First-principles data

With r2SCAN+rVV10, we obtain for tetragonal BaSr2CaMg4Co4Ga8 (#139) (remark: doubtful: it includes the strain energy of another functional's geometry) an enthalpy of mixing ΔH_mix from the P4/mmm end members BaSrMg2Co2Ga4 and SrCaMg2Co2Ga4 of 1.867 meV/atom.